W2O5 (C2/c, monoclinic), biaxially strained by -3% in the (001) plane by hybrid DFT (HSE06) => strain energy per atom 24.07 meV per atom, mean in-plane stress (negative in compression) -10.72 GPa
Co4RhNiAl6 (Imm2, orthorhombic), +1% [001] uniaxial strain, lateral dimensions fixed by DFT (r2SCAN) (remark: doubtful) => strain energy per atom 1.247 meV per atom, σ_uniaxial (tensile > 0) 3.388 GPa